DFT results

| Formula | Space group | Case | Method | Remark | Result |
|---|---|---|---|---|---|
| a-InGaZnO (In:Ga:Zn = 2:1:3) | - | H atom (neighbours Zn at 1.65 Å (which has 3 O), Ga at 1.77 Å (4 O); nearest O at 2.52 and 2.54 Å) at an O vacancy with one H 3.5 Å away (charge 0; as H on metal; the missing O was bonded to 1 Ga and 3 Zn; the metals nearest to the vacant site are Zn at 1.6 Å, Zn at 2.0 Å, Zn at 2.0 Å, Zn at 2.2 Å and Zn at 3.2 Å) | LAK on r2SCAN geometries | a learned potential made the glass; this form is never the stable one in HSE06 | s-projected atomic spin population (PAW sphere) 0.000 electrons |
| GaSb | - | Ca_Ga defect, with the pure elements as reservoirs | r2SCAN+rVV10 with HSE06 band edges | an unsure finite-size correction; not checked against measurements | midgap formation energy 0.15 eV; lowest-formation-energy charge state at midgap -1 e |
| oxygen-vacancy–nitrogen complex near the interface of an amorphous HfO₂ film on amorphous In₂O₃ | - | 2.0 Å into the amorphous HfO2 from interface 1 | HSE06 hybrid DFT | one site in one model; the passivant doesn't stay bonded at the defect; the defect moves or rebonds away from this site; includes a wider rearrangement of the stack; this method missed its lab check | trap energy E_T − E_V for the +5/+4 transition, with respect to the a-In₂O₃ valence band 1.12 eV |
| AlN | - | B_Al-Sc_Al, charge -1, spin 1/2, about C1 symmetry, nucleus: Al with 4 N at 1.82 to 1.90 Å, 3.25 Å from the atom with the most spin | PBEsol on HSE06 geometries | - | ²⁷Al quadrupolar coupling constant -3.88 MHz; net spin within the atom's Voronoi cell 0.012 electrons |
| CH₃C(CH₂)OH on W(110) | - | - | detailed balance with unit sticking on RPBE//rev-vdW-DF2 | the same calculation in rev-vdW-DF2 missed its lab check on binding energies | log10 of the rate constant for desorption in s⁻¹ at 200 °C 9.1; log10 of the rate constant for desorption in s⁻¹ at 300 °C 10.7; log10 of the rate constant for desorption in s⁻¹ at 400 °C 11.8 |
| a-GaZnO (Ga:Zn = 1:1) | - | Zn atom (bonded to 4 O; 3.51 Å from the defect) at interstitial H (charge -1; as H on metal; nearest metals Ga at 1.6 Å, Zn at 2.2 Å, Ga at 2.5 Å, Zn at 2.9 Å and Zn at 3.0 Å) | r2SCAN meta-GGA | not checked against measurements; a learned potential made the glass; usually not the lowest form at this charge; without the cell's charged background, about 0.2 eV higher per unit of positive charge; with the core hole its sign may differ | Zn 1s XPS binding energy shift (initial-state approximation) referenced to the mean of all Zn sites in the defect-free film 0.41 eV; initial-state ΔBE(Zn 1s) vs. the same atom without the defect 0.17 eV |
| free-standing (011̄1) film of 6 cation layers cut from hexagonal (P-3m1) La₂O₃ | - | indexed on a 3.9 × 3.9 × 6.1 Å cell, 2×1 cell, with 2 × (O added as a peroxide) on each face per 55 Å² cell | r2SCAN+rVV10 | not checked against measurements | mean cation–O bond length for 3-coordinate O at the surface 2.31 Å; average net atomic charge (Bader) of surface oxygen with 3 cation neighbors -1.35 e; mean cation–O bond length for 4-coordinate O at the surface 2.37 Å; average net atomic charge (Bader) of surface oxygen with 4 cation neighbors -1.36 e; average bond length of surface peroxide O bonded to 2 cations 2.54 Å; mean q_Bader of peroxide O (2 cation neighbours, surface) -0.70 e |
| wz-ZnO with Ga and compensating vacancies on 8.33% and 4.17% of the cation lattice sites, respectively | - | stress-free, one quasi-random Zn42Ga4O48 cell, uniform polarization reversal through the layered hexagonal structure | r2SCAN meta-GGA | not checked against measurements | transition-state energy for polarization switching, relative to the initial polar state 92.7 meV per formula unit; energy of the polarization-reversed state with respect to the starting state, for a fixed dopant arrangement 1.1 meV per formula unit |
| the product complex of the gas-phase ligand exchange Sc(N(CH3)2)3 + AlCl3 → Sc(N(CH3)2)2Cl + Al(N(CH3)2)Cl2 | - | singlet | ωB97X-D3(BJ) | - | entropy minus the summed entropies of the isolated reactants, all at 1 bar and 298 K -201.1 J/(mol K); d(N–Al) of the additional bond between the reactants 1.91 Å; Mayer bond order of the additional N–Al bond between the two reactants 0.71; sum of Hirshfeld atomic charges Σq over the fragment from reactant 1 0.33 e |
| β-Si₃N₄(0001) functionalized with NH₂ at 6.0/nm² and NH at 6.0/nm² | - | band of the scissor of NH2 bonded to Si (3 modes per cell) at the reacting site before the step N-H* + Ru(EtCp)(dmpd) → N-Ru(EtCp)* + Hdmpd (dmpd = 2,4-dimethylpentadienyl), 1.5 nm² cell | r2SCAN+rVV10 | such values missed their lab check in r2SCAN+rVV10 | ν̃_harm of the band's lowest-wavenumber component 1525 cm-1; ν̃_harm of the band's highest-wavenumber component 1533 cm-1; harmonic frequency (E ⊥ surface) 1533 cm-1; harmonic vibrational frequency (E ∥ surface) 1526 cm-1 |
| amorphous In-Ga-Zn oxide (In:Ga:Zn = 1:4:1) | - | O atom (bonded to 1 In, 1 Ga and 1 Zn; 3.64 Å from the defect) at interstitial H (charge +1; as a hydroxyl; nearest metals Ga at 2.4 Å, Ga at 2.4 Å, Zn at 2.4 Å, Ga at 2.8 Å and Zn at 3.1 Å) | LAK on r2SCAN geometries | such values missed their lab check; a learned potential made the glass; the sign means little, as η is near 1 | ¹⁷O NMR quadrupolar coupling parameter C_Q 5.13 MHz |
| zinc-blende CdS | F-43m | Re on Cd's site | r2SCAN meta-GGA | - | d_NN(Re–S) at q = +2 2.27 Å; Re off-site displacement, q = +2 0.02 Å; d_NN(Re–S) at q = +1 2.30 Å; Re off-site displacement, q = +1 0.03 Å |
| a-InGaO (In:Ga = 3:1) | - | In atom (bonded to 6 O; 2.74 Å from the defect) at interstitial H (charge -1; as H on metal; nearest metals In at 1.8 Å, Ga at 2.1 Å, In at 2.7 Å, In at 2.9 Å and In at 3.3 Å) | HSE06 on r2SCAN geometries | such values missed their lab check, which had only other elements; a learned potential made the glass; usually not the lowest form at this charge | quadrupole coupling constant C_Q of ¹¹⁵In 326 MHz |
| ZrO₂ | P2₁/c, No. 14 | baddeleyite structure, axes a < b < c, β = 99°, in tension along [010], other stresses relaxed | HSE06 on r2SCAN geometries | the same calculation in r2SCAN missed its lab check; the functionals may not fail in the same way | ideal strength in tension, estimated at the strain where the r2SCAN stress peaks 24.2 GPa |
| fluorinated MgO(111), with 13.1 F per nm² | - | reaction Mg* + 2 F* + 2 HCl(g) → Mg vacancy + MgCl2(g) + 2 HF(g) at a top Mg atom (originally bonded to 3 O and 3 F), 1.22 nm² cell | RPBE//r2SCAN+rVV10 | r2SCAN+rVV10 missed its lab check on which materials etch | overall reaction energy, normalized per atom removed 4.75 eV |
| alpha-Al₂O₃ | R3̄c, No. 167 | vanadium dopant on an aluminum site, neutral, 2 unpaired electrons | HSE06 hybrid DFT | - | on-site IFC of V (softest axis) 24.5 eV/Å²; intermediate principal value of the onsite force-constant tensor Φ_ii of the vanadium atom 28.2 eV/Å²; on-site force constant of V along the stiffest direction 28.2 eV/Å² |
| reaction Hf(N(CH3)2)4(NH)* → Hf(N(CH3)2)3(NH)* + N(CH3)2* on Hf/N-terminated HfN(100) | - | - | optB88-vdW//rev-vdW-DF2 | the same calculation in rev-vdW-DF2 missed its lab check | barrier height from the adsorbed reactant to the transition state 0.61 eV |
| a-InGaO (In:Ga = 1:5) | - | O atom (bonded to 3 Ga; 3.55 Å from the defect) at interstitial H (charge -1; as a hydroxyl; nearest metals Ga at 2.4 Å, Ga at 2.6 Å, Ga at 2.7 Å, Ga at 2.7 Å and Ga at 2.8 Å) | r2SCAN meta-GGA | such values missed their lab check; a learned potential made the glass; metals trap two of the electrons, and in HSE06 such forms are almost never as stable as charge +1 | ¹⁷O NMR quadrupolar coupling parameter C_Q 4.16 MHz; quadrupolar asymmetry 0.29 |
| the reaction AlCl3* → AlCl2* + Cl* on Al-terminated Al3Ta(110) precovered with 5.7 I per nm² | - | 1.4 nm² cell | RPBE//rev-vdW-DF2 | it binds differently on the clean surface | change in transition-state energy from the clean surface, with both energies relative to the gas 1.77 eV |
| adsorbate-free Si(100) with tilted dimers in a p(2×2) arrangement | - | band of the C-H stretch of CH3 bonded to N (the lower in wavenumber of 2 such; one mode per cell) at the reacting site after the step HfCp(NMe2)3 → Hf(C5H5)(NMe2)2* + NMe2*, 1.2 nm² cell | DFT (PBEsol) | the product may have lower forms | ω_harm 2835 cm-1 |
| interstitial C near the interface of nitrided SiO2 on the polar faces of 4H-SiC | - | 5.4 Å into the 4H-SiC from interface 2, the C face, (000-1), of 4H-SiC against nitrided SiO2, bonded to 1 C + 2 Si at charge +2, bonded to 4 Si at charge -2 | HSE06 hybrid DFT | one site in one model | M_tot (spin) for charge state +1 1 μB; shortest bond length of the C atom, to C, charge state +1 1.303 Å; Q(C) from IAO analysis, charge state +1 -0.52 e; largest Hirshfeld-projected spin on any one atom, an C atom, charge state +1 0.38 μB |
| HfZrO₄ | Pc, No. 7 | F_O-N_O, polar orthorhombic phase, Hf and Zr in alternate (001) planes, charge +1, spin 1/2, on the O site with 1 Hf and 2 Zr at a mean 2.11 Å and the O site with 2 Hf and 1 Zr at a mean 2.11 Å, about C1 symmetry, nucleus: F with 2 Zr at 2.14 to 2.29 Å and 1 Hf at 2.31 Å, part of the defect, 2.85 Å from the atom with the most spin | DD-PBE0 on HSE06 geometries | this charge is never the stable one | ¹⁹F isotropic hfc constant -7.31 MHz; ¹⁹F dipolar hyperfine coupling T (A∥ = A_iso + 2T) 1.88 MHz; net spin within the atom's Voronoi cell -0.002 electrons |
| Re | P6₃/mmc, No. 194 | freestanding 4.02-nm-thick (0001)-oriented thin film, 18 atomic layers, 300 K, current along [1-100] | PBEsol + non-self-consistent spin-orbit coupling on rescaled r2SCAN geometries | not checked against measurements; a lower magnetic state may have been missed | conductance per unit width in the ballistic limit (Fermi energy shifted by -0.2 eV) 58.9 G₀/nm; conductance per unit width in the ballistic limit (Fermi energy shifted by -0.1 eV) 53.2 G₀/nm; conductance per unit width in the ballistic limit (Fermi energy shifted by +0.1 eV) 47.1 G₀/nm; conductance per unit width in the ballistic limit (Fermi energy shifted by +0.2 eV) 47.1 G₀/nm |
| reaction 5 Ti(CH3)2Cp2(g) + 12 SiHCl3(g) → Ti5Si3(s) + 9 SiCl4(g) + 10 CpH(g) + 5 C2H4(g) + 6 H2(g) | - | - | ωB97M(2) with measured sublimation enthalpies and rev-vdW-DF2's formation energy of the solid | the same calculation in ωB97M-V missed its lab check | ΔH(298 K) of reaction 7.72 eV |